{"compound": "BaTiSe2S", "space_group": "P4/mmm", "method": "r2SCAN+rVV10", "bulk-to-shear modulus ratio": 1.99, "longitudinal wave velocity [km/s]": 4.87, "transverse speed of sound [km/s]": 2.67, "average sound velocity [km/s]": 2.98, "ΘD [K]": 306, "minimum lattice contribution to the thermal conductivity [W/m-K]": 0.68}
{"compound": "NH₄Li(NH₃)₄PNH₂S₃·NH₃", "space_group": "No. 2", "method": "r2SCAN+rVV10", "bulk-to-shear modulus ratio": 2.02, "longitudinal wave velocity [km/s]": 4.28, "transverse speed of sound [km/s]": 2.34, "average sound velocity [km/s]": 2.61, "ΘD [K]": 368, "minimum lattice contribution to the thermal conductivity [W/m-K]": 1.1}
{"compound": "erbium manganese telluride (Er₆MnTe₂)", "space_group": "No. 189", "method": "r2SCAN+rVV10", "remark": "metallic, and in good metals electrons carry most of the heat", "bulk-to-shear modulus ratio": 1.71, "longitudinal wave velocity [km/s]": 3.43, "transverse speed of sound [km/s]": 1.97, "average sound velocity [km/s]": 2.19, "ΘD [K]": 220, "minimum lattice contribution to the thermal conductivity [W/m-K]": 0.47}
{"compound": "BaAuAl3", "space_group": "Cmcm", "method": "r2SCAN meta-GGA", "remark": "metallic, and in good metals electrons carry most of the heat", "bulk-to-shear modulus ratio": 1.81, "longitudinal wave velocity [km/s]": 4.34, "transverse speed of sound [km/s]": 2.45, "average sound velocity [km/s]": 2.72, "ΘD [K]": 286, "minimum lattice contribution to the thermal conductivity [W/m-K]": 0.64}
{"compound": "Cs3NaPb4", "space_group": "Cmcm", "method": "r2SCAN meta-GGA", "bulk-to-shear modulus ratio": 1.96, "longitudinal wave velocity [km/s]": 1.84, "transverse speed of sound [km/s]": 1.01, "average sound velocity [km/s]": 1.13, "ΘD [K]": 94, "minimum lattice contribution to the thermal conductivity [W/m-K]": 0.17}
{"compound": "Cd(CH4N2S)2(SCN)2·2H2O", "space_group": "P-1", "method": "r2SCAN+rVV10", "bulk-to-shear modulus ratio": 2.22, "longitudinal wave velocity [km/s]": 3.73, "transverse speed of sound [km/s]": 1.98, "average sound velocity [km/s]": 2.21, "ΘD [K]": 291, "minimum lattice contribution to the thermal conductivity [W/m-K]": 0.83}
{"compound": "AgTi(SO₄)₂", "space_group": "No. 12", "method": "r2SCAN+U", "bulk-to-shear modulus ratio": 2.21, "longitudinal wave velocity [km/s]": 4.38, "transverse speed of sound [km/s]": 2.33, "average sound velocity [km/s]": 2.60, "ΘD [K]": 328, "minimum lattice contribution to the thermal conductivity [W/m-K]": 0.90}
{"compound": "Y₅Si₂B₈", "space_group": "No. 127", "method": "r2SCAN meta-GGA", "remark": "metallic, and in good metals electrons carry most of the heat", "bulk-to-shear modulus ratio": 1.22, "longitudinal wave velocity [km/s]": 7.67, "transverse speed of sound [km/s]": 4.80, "average sound velocity [km/s]": 5.29, "ΘD [K]": 651, "minimum lattice contribution to the thermal conductivity [W/m-K]": 1.6}
{"compound": "ordered Hf₂.₅Ti₀.₅In₂", "space_group": "No. 123", "method": "r2SCAN meta-GGA", "remark": "metallic, and in good metals electrons carry most of the heat", "bulk-to-shear modulus ratio": 1.99, "longitudinal wave velocity [km/s]": 4.04, "transverse speed of sound [km/s]": 2.21, "average sound velocity [km/s]": 2.47, "ΘD [K]": 266, "minimum lattice contribution to the thermal conductivity [W/m-K]": 0.62}
{"compound": "NiS2O6", "space_group": "R3", "method": "r2SCAN+U+rVV10", "bulk-to-shear modulus ratio": 1.52, "longitudinal wave velocity [km/s]": 4.04, "transverse speed of sound [km/s]": 2.39, "average sound velocity [km/s]": 2.65, "ΘD [K]": 339, "minimum lattice contribution to the thermal conductivity [W/m-K]": 0.91}
{"compound": "Ba2GeSe", "space_group": "Cmcm", "method": "r2SCAN+rVV10", "remark": "metallic, and in good metals electrons carry most of the heat", "bulk-to-shear modulus ratio": 1.78, "longitudinal wave velocity [km/s]": 3.48, "transverse speed of sound [km/s]": 1.97, "average sound velocity [km/s]": 2.20, "ΘD [K]": 200, "minimum lattice contribution to the thermal conductivity [W/m-K]": 0.39}
{"compound": "Ba-Rh-In compound BaRh₂In₂", "space_group": "No. 129", "method": "r2SCAN meta-GGA", "remark": "metallic, and in good metals electrons carry most of the heat", "bulk-to-shear modulus ratio": 3.92, "longitudinal wave velocity [km/s]": 3.66, "transverse speed of sound [km/s]": 1.60, "average sound velocity [km/s]": 1.80, "ΘD [K]": 187, "minimum lattice contribution to the thermal conductivity [W/m-K]": 0.46}